DFT results

cubic ZrZn4 (Fm-3m)
functional: r²SCAN
imaginary part of the dielectric constant due to interband transitions at 3 eV: 17
imaginary part of the dielectric constant due to interband transitions at 5 eV: 9.8